According to RPBE on r2SCAN geometries, the recoil ejection of F from the surface of hydrogen-terminated silicon (100)-(2×1) with singly capped dimer atoms and 0.8 × 10¹⁴ cm⁻² of fluorine in place of hydrogen (kick along the outward normal to the F atom, which has 1 F-Si bond to the surface and is outermost, 1.18 nm² cell at 0 K) (remark: the same calculation in r2SCAN missed its lab check on differences between elements' cohesive energies) has a single-point removal energy of neutral F with no geometry optimization of 5.60 eV.
According to GGA-PBEsol, body-centered cubic Rb (r2SCAN structure) has an average Fermi velocity of 7.31 ×10⁵ m/s.